DFT (r2SCAN) run on Ru3OsTe4Se4 (space group C2/m), uniaxial strain ∥ [100]: +0.75% finished: mean atomic volume = 21.1 Å3/atom